Computed values

Co₄CuTi₅(101) surface (P4/mmm), 11.5 Å thick by EAM (force field) => specific surface energy 1.89 J m-2
Ba₂CaSr(110) surface (F4̄3m), 6.6 Å thick by r2SCAN+SOC => specific surface energy 0.36 J m-2
Ge₃Y₂(001) surface (Immm), 8.3 Å thick by LDA (remark: doubtful: it includes the strain energy of another functional's geometry) => specific surface energy 1.89 J m-2
WGe2 (Pnma), (100) surface, 6.4 Å film by PET-OMat-S (machine-learned potential) => specific surface energy 1.53 J m-2
Mo₉Ta₂(100) surface (P1̄), 15.5 Å thick by PET-MAD-S 1.6 (machine-learned potential) => specific surface energy 3.28 J m-2
YAg2In (Fm-3m), (110) surface, 4.9 Å film by HSE06 (remark: doubtful: it includes the strain energy of another functional's geometry) => specific surface energy 0.97 J m-2
Ti2FeAl3 (P63/mmc), (10-10) surface, 4.4 Å film by PBEsol+SOC => specific surface energy 1.78 J m-2
GaO₂Pd(112̄0) surface (R3̄m), 4.4 Å thick by vdW-DF3-opt2 (remark: doubtful: it includes the strain energy of another functional's geometry) => specific surface energy 1.51 J m-2
Ga₂Rh₂Sr(100) surface (I4/mmm), 8.6 Å thick by PET-OMat-S (machine-learned potential) => specific surface energy 1.24 J m-2
C₂Hf₂NZr(112̄0) surface (P3̄m1), 8.1 Å thick by PET-MAD-S 1.6 (machine-learned potential) => specific surface energy 3.53 J m-2
Mg2CdZn2S5 (I-4m2), (100) surface, 7.8 Å film by AM05 (remark: doubtful: it includes the strain energy of another functional's geometry) => specific surface energy 0.54 J m-2
Ge₂Pd₇Sc(100) surface (I4/mmm), 8.0 Å thick by HSE06 (remark: doubtful: it includes the strain energy of another functional's geometry) => specific surface energy 1.38 J m-2
C₃NbTi₂(101̄0) surface (P3̄m1), 8.0 Å thick by r2SCAN => specific surface energy 3.82 J m-2
Cd₃S₃TeZn(010) surface (Cm), 10.3 Å thick by PET-MAD-S 1.6 (machine-learned potential) => specific surface energy 0.26 J m-2
MgSe₃Zn₂(100) surface (I4̄m2), 4.0 Å thick by HSE03 (remark: doubtful: it includes the strain energy of another functional's geometry) => specific surface energy 0.32 J m-2
GeMgTa(001) surface (P4/nmm), 14.0 Å thick by PBEsol => specific surface energy 0.94 J m-2